Computed values

ZnCoIrO6 (P-31c) was studied in r²SCAN+U, where its logarithmic volume derivative of the magnetic moment equals 1.42 and its bulk modulus −V(∂P/∂V) equals 148 GPa.

Within r2SCAN, Ti2Ni3Ir3 (Pmmm) is found to have a logarithmic volume derivative of the magnetic moment of 5.24 and a bulk modulus −V(∂P/∂V) of 256 GPa.

SrMn4O8 (R-3m) was studied in r²SCAN+U, where its logarithmic volume derivative of the magnetic moment equals 0.39 and its bulk modulus −V(∂P/∂V) equals 84.3 GPa.

LaScMnGe2 (I-4m2) was studied in r2SCAN, where its logarithmic volume derivative of the magnetic moment equals 0.38 and its bulk modulus −V(∂P/∂V) equals 76.8 GPa.

Within r2SCAN, Hf2CrCo3 (R-3m) is found to have a logarithmic volume derivative of the magnetic moment of 2.53 and a bulk modulus −V(∂P/∂V) of 141 GPa.

CrNi8 (I4/mmm) was studied in r2SCAN, where its logarithmic volume derivative of the magnetic moment equals 1.80 and its bulk modulus −V(∂P/∂V) equals 198 GPa.

MnSbO (P4/nmm) was studied in r²SCAN+rVV10, where its logarithmic volume derivative of the magnetic moment equals 0.21 and its bulk modulus −V(∂P/∂V) equals 47.5 GPa.

Within r2SCAN, FeNi2Pt8 (C2/m) is found to have a logarithmic volume derivative of the magnetic moment of 0.83 and a bulk modulus −V(∂P/∂V) of 243 GPa.

YbNi2Si2 (I4/mmm) was studied in r2SCAN, where its logarithmic volume derivative of the magnetic moment equals -1.72 and its bulk modulus −V(∂P/∂V) equals 129 GPa.

TmCoC (P4_2/mmc) was studied in r2SCAN (remark: 4f moments left out), where its logarithmic volume derivative of the magnetic moment equals 1.30 and its bulk modulus −V(∂P/∂V) equals 141 GPa.

Within r2SCAN, NiPt6Zn (P4/mmm) is found to have a logarithmic volume derivative of the magnetic moment of 1.49 and a bulk modulus −V(∂P/∂V) of 241 GPa.

NiPd2Pt (P4mm) was studied in r2SCAN, where its logarithmic volume derivative of the magnetic moment equals 0.39 and its bulk modulus −V(∂P/∂V) equals 206 GPa.

CoPt6Al (P4/mmm) was studied in r2SCAN, where its logarithmic volume derivative of the magnetic moment equals 0.56 and its bulk modulus −V(∂P/∂V) equals 245 GPa.

CoZn2 (Cmcm) was studied in r2SCAN, where its logarithmic volume derivative of the magnetic moment equals 1.35 and its bulk modulus −V(∂P/∂V) equals 134 GPa.

MnFe2Ti3(PO4)6 (P1) was studied in r²SCAN+U, where its logarithmic volume derivative of the magnetic moment equals -0.01 and its bulk modulus −V(∂P/∂V) equals 126 GPa.

Within r2SCAN, V6Mo3Cr (P21/m) is found to have a logarithmic volume derivative of the magnetic moment of 11.4 and a bulk modulus −V(∂P/∂V) of 167 GPa.